Calculated properties

r2SCAN+rVV10 run on wurtzite GaN with 16.7% Mg and 16.7% Hf on the cation sublattice, (0001) layer biaxially strained by -2%, one Ga32Mg8Hf8N48 quasirandom cell, no configurational averaging (remark: not checked against measurements) finished: a-axis lattice constant = 3.213 Å, unit-cell edge c = 5.297 Å